First-principles data

Calculations on an O atom (bonded to 2 In, 1 Ga and 1 Zn; 2.45 Å from the defect) at an O vacancy with one H 2.2 Å away (charge -1; as H on metal; the missing O was bonded to 2 In and 1 Ga; the metals nearest to the vacant site are In at 1.4 Å, In at 1.9 Å, Ga at 2.9 Å, Zn at 3.0 Å and Ga at 3.1 Å) in low-density a-InGaZnO₄ model with ρ = 5.53 g·cm⁻³ with DFT (r2SCAN) (remark: such values missed their lab check; a learned potential made the glass; it may ionize in a larger cell; metals trap two of the electrons, and in HSE06 such forms are almost never as stable as charge +1) yield a quadrupole coupling C_Q of ¹⁷O of 2.99 MHz and a field-gradient asymmetry η of 0.50. With r2SCAN with semicore states, we obtain for an O atom (bonded to 1 Ga and 3 Zn at 1.92 to 2.26 Å) in amorphous oxide of Ga and Zn in the atomic ratio 1:5 (defect-free, quenched sample 6) (remark: such values missed their lab check; a learned potential made the glass) a quadrupole coupling C_Q of ¹⁷O of 5.68 MHz. With LAK on r2SCAN geometries, we obtain for an O atom (bonded to 1 In, 1 Ga and 1 Zn; 2.80 Å from the defect) at an O vacancy (charge +2; the missing O was bonded to 2 In and 2 Zn; nearest metals In at 2.3 Å, In at 2.6 Å, Zn at 2.7 Å, Zn at 3.0 Å and Zn at 3.1 Å) in amorphous 2:1:3 indium-gallium-zinc oxide (remark: such values missed their lab check; a learned potential made the glass) a quadrupole coupling C_Q of ¹⁷O of 5.00 MHz. With DFT (r2SCAN), we obtain for an O atom (neighbours In at 2.03 Å (which has 5 O), In at 2.03 Å (6 O), In at 2.12 Å (5 O); 3.04 Å from the defect) at interstitial H (charge -1; as H on metal; nearest metals In at 1.7 Å, Zn at 2.2 Å, Ga at 3.0 Å, In at 3.1 Å and In at 3.5 Å) in amorphous 10:1:1 indium-gallium-zinc oxide (remark: such values missed their lab check; a learned potential made the glass; usually not the lowest form at this charge; includes a lasting rearrangement of the glass) a quadrupole coupling C_Q of ¹⁷O of 4.90 MHz and a field-gradient asymmetry η of 0.21.